Calculated properties

HfTe [P-6m2] by HSE06 → calculated band gap 0.00 eV
In3GaAl2P3Sb2As [R3] by AM05 → calculated band gap 0.00 eV
Tl5BiTe4(110) surface [C2/m], 8.8 Å film by HISS → calculated band gap 1.55 eV
V10Mo(100) surface [C2/m], 10.6 Å film by r2SCAN-L → calculated band gap 0.00 eV
FrKI2 [R-3m], (10-10) surface, 12.0 Å film by r2SCAN → calculated band gap 2.92 eV
SrRhGa3 [I4mm] by HSE06 → calculated band gap 0.00 eV
Sr2MgNiIn6 [P-3m1] by r2SCAN → calculated band gap 0.00 eV
LaAuInGa2(100) surface [Imm2], 4.3 Å film by LDA → calculated band gap 0.00 eV
SrScP, (100) film, about 10 Å thick (on the ordered crystal's own axes), with Sn for the outermost Sc by optB88-vdW → calculated band gap 0.00 eV
WRh5(10-10) surface [P-62m], 8.1 Å film by HSE06 → calculated band gap 0.00 eV
Sn2SiGeO6 [C2/m] by HSE06+D3(BJ) → calculated band gap 0.69 eV
GaAlAsSb [R3m], (11-20) surface, 8.4 Å film by r2SCAN → calculated band gap 1.13 eV
CsPdTe(010) surface [C2/m], 4.6 Å film by HSE06 → calculated band gap 1.06 eV
Ca2In2Bi3, (001) film, about 10 Å thick ({0001} on the underlying hexagonal axes) by LDA → calculated band gap 0.00 eV
Y5CuIn4 [P4/mmm] by r2SCAN → calculated band gap 0.00 eV
LaPdSi(110) surface [I4_1md], 12.0 Å film by r2SCAN → calculated band gap 0.00 eV
Sr2Au2Sb [Immm], (100) surface, 11.4 Å film by HSE06 → calculated band gap 0.00 eV
BaSr3La4N4Se4 [P1] by sX-LDA → calculated band gap 1.88 eV
Ti2In [Cmcm] by HSE06 → calculated band gap 0.00 eV
HfTi2SiO8(100) surface [Imm2], 9.6 Å film by TM → calculated band gap 1.44 eV
MgHf2S4 [C2/m] by WC → calculated band gap 0.00 eV
Ti4Ta4W3 [C2/m], (110) surface, 8.9 Å film by r2SCAN → calculated band gap 0.00 eV
CeRu4Sn6 [I-42m] by HISS → calculated band gap 0.28 eV
Mg2Ru2P [P4/mbm], (100) surface, 12.0 Å film by HSEsol → calculated band gap 0.00 eV
sodium diselenide(11-20) surface [P6_3/mmc], 7.0 Å film by HSE06 → calculated band gap 1.63 eV
Rb2CdF2Cl2, (100) film, about 9 Å thick (on the ordered crystal's own axes), with Hg for the outermost Cd by HSE12s → calculated band gap 4.54 eV
InAl3Sb4(11-20) surface [R3m], 8.8 Å film by PBEsol → calculated band gap 0.69 eV
Mg4In4Sn(001) surface [I4/mmm], 4.4 Å film by HSEsol → calculated band gap 0.00 eV
Cu7Zn2Ga2 [Imm2], (010) surface, 16.2 Å film by PBEsol → calculated band gap 0.00 eV
Pt2AgB [R3m], (11-20) surface, 9.1 Å film by HISS → calculated band gap 0.00 eV
MgZn4SeTe4 [Cm] by PBEsol → calculated band gap 0.70 eV
In2S3 [R-3c], (11-20) surface, 6.6 Å film by PBEsol → calculated band gap 0.84 eV [experiment: bulk In2S3 (I41/amd): band gap 2.1 eV]